First-principles data

Crystal & Space group & Method & Result & lab value \\
\hline
Ag1 Al1 In4 Te8 & P-42m, no. 111 & r2SCAN + SOC & r2SCAN gap with the coupling 0.68 eV & - \\
Co4 Ge2 Sc1 Sn4 & I-42m, no. 121 & DFT (r2SCAN) & quadrupole coupling size (Co) 35.2 MHz; highest NQR line (Co) 7.52 MHz; field gradient Vzz (Sn) -23.9 ×10²¹ V/m²; field gradient's asymmetry (Sn) 0.26; field gradient Vzz (Ge) 17.6 ×10²¹ V/m²; field gradient's asymmetry (Ge) 0.42 & - \\
C$_8$H$_{12}$O$_2$ & P2$_1$/c, no. 14 & r2SCAN+rVV10 shifted to the HSE06 gap & onset of direct absorption at 1 per μm 6.86 eV; computed onset above band gap 0.98 eV; onset of direct absorption at 10 per μm 8.34 eV; direct absorption at 589 nm 0.00 per μm; efficiency of an ideal solar cell 0.5 μm thick by direct absorption 0.0 % & - \\
bismuth tetrathiophosphate & P2$_1$/c, no. 14 & r2SCAN shifted to the HSE06 gap + SOC & refractive index at 589 nm (nearly perpendicular to the bc plane) 2.91; refractive index at 589 nm (along b) 3.20; refractive index at 589 nm (at 8° from c) 3.33 & - \\
Cr1 F6 K3 & Fm-3m, no. 225 & r2SCAN+U & energy of formation -3.10 eV per atom & Cr1 F6 K3 (phase not stated): formation enthalpy -2977 kJ/mol \\
Y4HfCo5 & P4/mmm & DFT (r2SCAN) & net moment 0.00 μB per atom & - \\
AuNbS2 & P63/mmc & hybrid DFT (HSE06) & computed least direct gap 1.12 eV; computed band gap with spin-orbit coupling 0.16 eV; computed least direct gap with spin-orbit coupling 1.13 eV & - \\
Pt1 Rh1 W2 & Pmm2, no. 25 & DFT (r2SCAN) & computed band gap 0.00 eV & - \\
Ag3 Ba2 In4 Mg1 & P-4m2, no. 115 & DFT (r2SCAN) & elastic constant (C11) 63.6 GPa; elastic constant (C12) 28.3 GPa; elastic constant (C13) 41.3 GPa; elastic constant (C33) 60.8 GPa; elastic constant (C44) 21.1 GPa; elastic constant (C66) 14.9 GPa & - \\
Mo5 Sc1 & Cmmm, no. 65 & DFT (r2SCAN) & computed band gap 0.00 eV & - \\
Tl2PdI2Cl2 & Pmm2 & r2SCAN+rVV10 shifted to the HSE06 gap & refractive index at long wavelengths 2.22; electronic permittivity 4.93; refractive index at 589 nm 2.40; birefringence at long wavelengths 0.281; birefringence at 589 nm 0.464; onset of direct absorption at 1 per μm 2.36 eV & - \\
Cu3 Ga2 Mn1 Se6 & Fdd2, no. 43 & hybrid DFT (HSE06) & computed band gap 0.00 eV & - \\
C2 Fr1 O6 Y1 & C2/c, no. 15 & DFT (r2SCAN) & energy above hull 0.0 meV/atom; density 4.91 g/cm³; formation energy with spin-orbit coupling -2.271 eV/atom & - \\
Mo3 Ti2 V1 & Cmmm, no. 65 & DFT (r2SCAN) & electrons per atom (filled shells, Ti 3d) 2.9; band centre from the Fermi level (filled shells, Ti 3d) -1.47 eV; electrons per atom (filled shells, V 3d) 3.9; band centre from the Fermi level (filled shells, V 3d) -1.56 eV; electrons per atom (filled shells, Mo 4d) 5.4; band centre from the Fermi level (filled shells, Mo 4d) -1.87 eV & - \\
Ca1 Mo1 O8 Pa2 & Cmmm, no. 65 & hybrid DFT (HSE06) & computed band gap 1.68 eV & - \\
Cs1 Mn1 O8 Se2 & C2/m, no. 12 & DFT (r2SCAN) & mean Bader basin volume (Cs) 36.8 Å³; mean Bader basin volume (Mn) 7.8 Å³; mean Bader basin volume (Se) 8.5 Å³; mean Bader basin volume (O) 16.3 Å³ & - \\
Ba3 Hf1 P3 & P2$_1$/c, no. 14 & r2SCAN+rVV10 & field gradient Vzz (Hf) -11.8 ×10²¹ V/m²; field gradient's asymmetry (Hf) 0.92; quadrupole coupling size (Hf) 966 MHz; highest NQR line (Hf) 188 MHz & - \\
Au6 In1 Sn1 & P4/mmm, no. 123 & DFT (r2SCAN) & mean interband ε2 from 800 to 2500 nm 47 & - \\
Au3 Th2 Zn1 & Imm2, no. 44 & DFT (r2SCAN) & states at Fermi level with spin-orbit coupling 0.57 per eV per atom & - \\
Ag2 Cd1 S1 Se3 Sn1 & Cm, no. 8 & r2SCAN+rVV10 & electron density of states mass 0.067 m_e; effective density of conduction states at 300 K 4.4e+17 per cm³; distance to the next conduction band 2.20 eV; hole mass 0.57 m_e; hole density of states mass 1.0 m_e; effective density of valence states at 300 K 2.6e+19 per cm³ & - \\
AgAu2Zn6 & C2/m & DFT (r2SCAN) & field gradient Vzz (Ag) 7.90 ×10²¹ V/m²; field gradient's asymmetry (Ag) 0.56 & - \\
B6 Ni2 Y1 & Immm, no. 71 & DFT (r2SCAN) & shear modulus 124 GPa; Young's modulus 315 GPa; Poisson ratio 0.27; density 5.58 g/cm³; hydrostatic bulk modulus 222 GPa; universal anisotropy index 0.34 & - \\
Ho2 Rb3 Se6 Tb1 & C2/m, no. 12 & r2SCAN+rVV10 & mean electron mass 0.51 electron masses & - \\
Ba3Sr3Ag4 & Amm2 & DFT (r2SCAN) & volume 37.6 Å³ per atom & - \\